DFT results

| Formula | Case | Functional | Remark | Result |
|---|---|---|---|---|
| a-InGaZnO4 | Ga atom (neighbours O at 1.79, 1.86 and 1.93 Å; H at 1.63 Å; nearest metal Ga at 3.28 Å; 1.63 Å from the defect) at an O vacancy holding one H (charge 0; as H on metal; the missing O was bonded to 2 Ga and 1 Zn; nearest metals Zn at 1.8 Å, Ga at 1.9 Å, Ga at 1.9 Å, Zn at 3.2 Å and In at 3.3 Å) | r²SCAN | a learned potential made the glass; it may ionize in a larger cell; this form is never the stable one in HSE06 | s-like net spin within the atom's PAW radius 0.004 electrons; p-orbital spin population in the atom's PAW sphere 0.009 electrons; d-orbital spin population in the atom's PAW sphere 0.004 electrons |
| a-GaZnO (Ga:Zn = 1:5) | Zn atom (neighbours O at 1.94, 1.96 and 1.98 Å; nearest metal Ga at 2.80 Å; 1.84 Å from the defect) at an O vacancy (charge +1; the missing O was bonded to 1 Ga and 3 Zn; nearest metals Ga at 1.7 Å, Zn at 1.8 Å, Zn at 2.8 Å, Zn at 2.8 Å and Zn at 3.1 Å) | HSE06 on r2SCAN geometries | a learned potential made the glass; this form is never the stable one in HSE06 | s-like net spin within the atom's PAW radius 0.026 electrons; p-orbital spin population in the atom's PAW sphere 0.045 electrons; d-orbital spin population in the atom's PAW sphere 0.018 electrons |
| a-GaZnO (Ga:Zn = 1:1) | Zn atom (neighbours O at 1.93, 1.98, 1.99, 2.30 and 2.37 Å; H at 1.68 Å; nearest metal Zn at 3.00 Å; 1.68 Å from the defect) at interstitial H (charge 0; as H on metal; nearest metals Zn at 1.7 Å, Zn at 2.4 Å, Ga at 2.6 Å, Zn at 2.9 Å and Ga at 3.0 Å) | LAK on r2SCAN geometries | a learned potential made the glass; this form is never the stable one in HSE06 | s-like net spin within the atom's PAW radius -0.012 electrons; p-orbital spin population in the atom's PAW sphere 0.004 electrons; d-orbital spin population in the atom's PAW sphere 0.112 electrons |
| a-InGaO (In:Ga = 1:2) | In atom (neighbours O at 2.12, 2.15, 2.19, 2.24 and 2.51 Å; nearest metal Ga at 2.97 Å; 3.71 Å from the defect) at an O vacancy (charge +1; the missing O was bonded to 1 In and 2 Ga; nearest metals Ga at 1.7 Å, In at 1.9 Å, Ga at 2.3 Å, In at 2.7 Å and Ga at 3.5 Å) | HSE06 on r2SCAN geometries | a learned potential made the glass; this form is never the stable one in HSE06 | s-like net spin within the atom's PAW radius 0.031 electrons; p-orbital spin population in the atom's PAW sphere 0.016 electrons; d-orbital spin population in the atom's PAW sphere 0.006 electrons |
| amorphous 2:1:2 indium-gallium-zinc oxide | In atom (neighbours O at 2.10, 2.10, 2.11, 2.17 and 2.32 Å; nearest metal Zn at 3.08 Å; 5.3 Å from the defect) at an O vacancy (charge +1; the missing O was bonded to 3 In; nearest metals In at 2.1 Å, In at 2.2 Å, In at 2.6 Å, In at 3.3 Å and Zn at 3.5 Å) | LAK on r2SCAN geometries | a learned potential made the glass; this form is never the stable one in HSE06 | s-like net spin within the atom's PAW radius 0.002 electrons; p-orbital spin population in the atom's PAW sphere 0.000 electrons; d-orbital spin population in the atom's PAW sphere 0.000 electrons |
| amorphous In-Zn oxide (In:Zn = 1:3) | In atom (neighbours O at 2.08, 2.13 and 2.13 Å; nearest metal Zn at 2.78 Å; 2.13 Å from the defect) with the most spin in its sphere at an O vacancy holding one H (charge 0; as H on metal; the missing O was bonded to 2 In and 2 Zn; nearest metals Zn at 2.0 Å, In at 2.1 Å, In at 2.4 Å, Zn at 3.0 Å and Zn at 3.1 Å) | LAK on r2SCAN geometries | a learned potential made the glass; this form is never the stable one in HSE06 | s-like net spin within the atom's PAW radius 0.152 electrons; p-orbital spin population in the atom's PAW sphere 0.108 electrons; d-orbital spin population in the atom's PAW sphere -0.008 electrons |
| amorphous 1:3:6 indium-gallium-zinc oxide | O atom (neighbours Zn at 1.93 Å (which has 3 O), Zn at 1.97 Å (4 O), Zn at 2.02 Å (4 O), Zn at 2.16 Å (4 O); 5.0 Å from the defect) at an O vacancy holding one H (charge 0; as H on metal; the missing O was bonded to 1 Ga and 3 Zn; nearest metals Ga at 1.8 Å, Zn at 2.0 Å, Zn at 2.0 Å, Zn at 2.6 Å and In at 3.3 Å) | r²SCAN | a learned potential made the glass; this form is never the stable one in HSE06 | s-like net spin within the atom's PAW radius 0.007 electrons; p-orbital spin population in the atom's PAW sphere 0.062 electrons |
| amorphous 2:3:1 indium-gallium-zinc oxide | In atom (neighbours O at 2.14, 2.20, 2.23 and 2.39 Å; nearest metal Zn at 3.21 Å; 1.85 Å from the defect) with the most spin in its sphere at an O vacancy (charge +1; the missing O was bonded to 1 In, 1 Ga and 1 Zn; nearest metals In at 1.9 Å, Zn at 2.3 Å, Ga at 2.6 Å, In at 3.0 Å and In at 3.2 Å) | r²SCAN | a learned potential made the glass; this form is never the stable one in HSE06 | s-like net spin within the atom's PAW radius 0.210 electrons; p-orbital spin population in the atom's PAW sphere 0.097 electrons; d-orbital spin population in the atom's PAW sphere -0.002 electrons |
| amorphous 1:3:2 indium-gallium-zinc oxide | O atom (neighbours Ga at 1.83 Å (which has 4 O), Zn at 1.89 Å (4 O), Zn at 1.91 Å (4 O); 2.87 Å from the defect) at an O vacancy (charge +1; the missing O was bonded to 2 Ga and 2 Zn; nearest metals Zn at 1.4 Å, Ga at 1.8 Å, Zn at 2.3 Å, Ga at 2.3 Å and Ga at 3.4 Å) | HSE06 on r2SCAN geometries | a learned potential made the glass; this form is never the stable one in HSE06 | s-like net spin within the atom's PAW radius 0.005 electrons; p-orbital spin population in the atom's PAW sphere 0.059 electrons |
| amorphous 5:1:3 indium-gallium-zinc oxide | In atom (neighbours O at 2.12, 2.12, 2.13, 2.18, 2.39 and 2.50 Å; nearest metal Zn at 3.01 Å; 5.82 Å from the defect) at an O vacancy holding one H (charge 0; as H on metal; the missing O was bonded to 2 In, 1 Ga and 1 Zn; nearest metals Ga at 2.0 Å, In at 2.1 Å, In at 2.2 Å, Zn at 2.4 Å and In at 3.4 Å) | HSE06 on r2SCAN geometries | a learned potential made the glass; this form is never the stable one in HSE06 | s-like net spin within the atom's PAW radius 0.001 electrons; p-orbital spin population in the atom's PAW sphere 0.001 electrons; d-orbital spin population in the atom's PAW sphere 0.000 electrons |
| amorphous 1:2:1 indium-gallium-zinc oxide | Ga atom (neighbours O at 1.82, 1.85, 1.86 and 1.86 Å; nearest metal Zn at 2.81 Å; 2.31 Å from the defect) at interstitial H (charge 0; as H on metal; nearest metals Zn at 1.7 Å, Ga at 2.3 Å, Ga at 2.6 Å, Ga at 2.9 Å and Ga at 3.0 Å) | r²SCAN | a learned potential made the glass; this form is never the stable one in HSE06 | s-like net spin within the atom's PAW radius -0.003 electrons; p-orbital spin population in the atom's PAW sphere -0.006 electrons; d-orbital spin population in the atom's PAW sphere 0.002 electrons |
| a-InZnO (In:Zn = 1:1) | In atom (neighbours O at 2.09, 2.17, 2.21 and 2.26 Å; nearest metal Zn at 3.01 Å; 2.01 Å from the defect) with the most spin in its sphere at an O vacancy (charge +1; the missing O was bonded to 2 In and 1 Zn; nearest metals In at 2.0 Å, Zn at 2.1 Å, In at 2.2 Å, In at 3.1 Å and In at 3.3 Å) | HSE06 on r2SCAN geometries | a learned potential made the glass; it may ionize in a larger cell; this form is never the stable one in HSE06 | s-like net spin within the atom's PAW radius 0.124 electrons; p-orbital spin population in the atom's PAW sphere 0.081 electrons; d-orbital spin population in the atom's PAW sphere 0.004 electrons |
| a-GaZnO (Ga:Zn = 2:1) | Ga atom (neighbours O at 1.88, 1.93 and 1.97 Å; H at 1.84 Å; nearest metal Ga at 2.93 Å; 1.84 Å from the defect) with the most spin in its sphere at an O vacancy holding one H (charge 0; as H on metal; the missing O was bonded to 2 Ga and 2 Zn; nearest metals Ga at 1.9 Å, Zn at 2.1 Å, Ga at 2.1 Å, Zn at 3.2 Å and Ga at 3.2 Å) | r²SCAN | a learned potential made the glass; this form is never the stable one in HSE06 | s-like net spin within the atom's PAW radius 0.118 electrons; p-orbital spin population in the atom's PAW sphere 0.104 electrons; d-orbital spin population in the atom's PAW sphere 0.005 electrons |
| a-GaZnO (Ga:Zn = 5:1) | H atom (neighbours Ga at 1.59 Å (which has 3 O), Ga at 1.90 Å (5 O); nearest O at 2.58 and 2.66 Å) at an O vacancy holding one H (charge 0; as H on metal; the missing O was bonded to 3 Ga; nearest metals Ga at 1.8 Å, Ga at 2.0 Å, Ga at 2.1 Å, Ga at 3.2 Å and Ga at 3.4 Å) | LAK on r2SCAN geometries | a learned potential made the glass; it may ionize in a larger cell; this form is never the stable one in HSE06 | s-like net spin within the atom's PAW radius 0.009 electrons |
| amorphous 1:1:4 indium-gallium-zinc oxide | Zn atom (neighbours O at 1.99, 2.01, 2.11, 2.12 and 2.30 Å; nearest metal Zn at 3.00 Å; 3.66 Å from the defect) at interstitial H (charge 0; as H on metal; nearest metals Zn at 1.7 Å, Zn at 1.8 Å, Ga at 3.1 Å, Ga at 3.2 Å and Zn at 3.7 Å) | r²SCAN | a learned potential made the glass; the structure isn't a minimum in HSE06; this form is never the stable one in HSE06 | s-like net spin within the atom's PAW radius -0.001 electrons; p-orbital spin population in the atom's PAW sphere -0.001 electrons; d-orbital spin population in the atom's PAW sphere 0.005 electrons |
| a-Ga2O3 | O atom (neighbours Ga at 1.87 Å (which has 4 O), Ga at 1.94 Å (4 O), Ga at 2.22 Å (6 O); H at 1.86 Å; 1.86 Å from the defect) with the most spin in its sphere at interstitial H (charge 0; as H on metal; nearest metals Ga at 1.8 Å, Ga at 2.3 Å, Ga at 2.7 Å, Ga at 3.0 Å and Ga at 3.0 Å) | r²SCAN | a learned potential made the glass; this form is never the stable one in HSE06 | s-like net spin within the atom's PAW radius 0.012 electrons; p-orbital spin population in the atom's PAW sphere 0.311 electrons |
| amorphous 10:1:1 indium-gallium-zinc oxide | In atom (neighbours O at 2.04, 2.17, 2.26, 2.28 and 2.29 Å; nearest metal In at 2.99 Å; 2.83 Å from the defect) at an O vacancy holding one H (charge 0; as H on metal; the missing O was bonded to 4 In; nearest metals In at 1.9 Å, In at 2.3 Å, Zn at 2.6 Å, In at 2.8 Å and In at 2.9 Å) | r²SCAN | a learned potential made the glass; it may ionize in a larger cell; this form is never the stable one in HSE06 | s-like net spin within the atom's PAW radius 0.046 electrons; p-orbital spin population in the atom's PAW sphere 0.034 electrons; d-orbital spin population in the atom's PAW sphere 0.011 electrons |
| amorphous In-Ga-Zn oxide (In:Ga:Zn = 3:2:1) | O atom (neighbours In at 2.07 Å (which has 4 O), In at 2.11 Å (5 O), In at 2.26 Å (6 O); 2.43 Å from the defect) at interstitial H (charge 0; as H on metal; nearest metals Ga at 1.9 Å, In at 2.4 Å, In at 2.5 Å, In at 2.6 Å and Ga at 2.9 Å) | r²SCAN | a learned potential made the glass; this form is never the stable one in HSE06 | s-like net spin within the atom's PAW radius 0.002 electrons; p-orbital spin population in the atom's PAW sphere 0.059 electrons |
| a-InZnO (In:Zn = 5:1) | In atom (neighbours O at 2.13, 2.14, 2.17, 2.22, 2.26 and 2.27 Å; nearest metal In at 3.14 Å; 3.04 Å from the defect) at interstitial H (charge 0; as H on metal; nearest metals Zn at 1.9 Å, Zn at 2.8 Å, Zn at 3.0 Å, In at 3.0 Å and In at 3.1 Å) | HSE06 on r2SCAN geometries | a learned potential made the glass; this form is never the stable one in HSE06 | s-like net spin within the atom's PAW radius -0.002 electrons; p-orbital spin population in the atom's PAW sphere -0.001 electrons; d-orbital spin population in the atom's PAW sphere 0.000 electrons |
| amorphous In-Ga-Zn oxide (In:Ga:Zn = 1:1:2) | H atom (neighbours Zn at 1.76 Å (which has 4 O); nearest O at 2.31 and 2.54 Å) with the most spin in its sphere at interstitial H (charge 0; as H on metal; nearest metals Zn at 1.8 Å, Zn at 2.4 Å, Zn at 2.4 Å, Zn at 2.7 Å and Zn at 3.1 Å) | r²SCAN | a learned potential made the glass; this form is never the stable one in HSE06 | s-like net spin within the atom's PAW radius 0.247 electrons |